- LiAuS2 (C2/m, No. 12), (100) surface plane, 16.8 Å film: DFT (PBEsol) E_vac − E_CBM 5.60 eV
- Ag2CdSiS4 (I-42m, No. 121), (100) surface plane, 5.5 Å film: DFT-LDA E_vac − E_CBM 3.80 eV
- MnNi2S6 (C2/m), sheet, 1 layer: HSE06 hybrid DFT E_vac − E_CBM 5.20 eV
- Zn2NI (Pnma, No. 62), (001) surface plane, 11.8 Å film: HISS E_vac − E_CBM 3.69 eV
- AuTlBr4 (C2/m), sheet, 3 layers: r²SCAN+rVV10 E_vac − E_CBM 5.93 eV
- CdHfF6, (001)-cut slab, about 8 Å thick, with Br for the outermost F: HSE12s E_vac − E_CBM 4.01 eV
- CdGa2HfO6 (P-3m1), (10-10) surface, 5.9 Å film: r2SCAN meta-GGA E_vac − E_CBM 3.92 eV
- Sr2LuBiO6 (P2_1/c, No. 14), (010) surface plane, 11.9 Å film: r2SCAN meta-GGA E_vac − E_CBM 4.51 eV
- Cd3S2Te (Imm2, No. 44), (100) surface plane, 8.5 Å film: HSE06 hybrid DFT E_vac − E_CBM 3.81 eV
- LiAuH2 (R-3m), (11-20) surface, 11.0 Å film: r2SCAN meta-GGA (remark: doubtful: the k-points may have missed a band edge, or a crossing of bands) E_vac − E_CBM 3.66 eV
- SrYAuSe3 (P2_1/m, No. 11), (010) surface plane, 4.1 Å film: GAM E_vac − E_CBM 3.55 eV
- SrH4N2 (I4_1/amd, No. 141), (110) surface plane, 5.8 Å film: r2SCAN meta-GGA E_vac − E_CBM 1.50 eV
- LiBaInCl6 (P312, No. 149), (11-20) surface plane, 13.1 Å film: HSE06 hybrid DFT E_vac − E_CBM 3.70 eV
- SrCuInS3 (P21/m), (010) surface, 7.8 Å film: r2SCAN meta-GGA E_vac − E_CBM 3.13 eV
- MgZnO2 (P4/nmm), (100) surface, 7.5 Å film: r2SCAN meta-GGA E_vac − E_CBM 3.52 eV
- BaTiO3 (C2/m), (001) surface, 18.1 Å film: DFT (PBEsol) E_vac − E_CBM 3.19 eV; vs experiment: BaTiO3 (phase not stated): electron affinity = 3.82 eV (conduction band minimum relative to vacuum)